DFT results

When rhombohedral Ba4O3 (R-3m) is calculated with r2SCAN+rVV10, the hyperbolic bandwidth is 0.22 eV and the ⟨ε2^inter⟩ (800–2500 nm) is 8.6.